First-principles data

* Co1 Ge1 Ti1 (P-62m): PBEsol formation energy per atom -0.67 eV/atom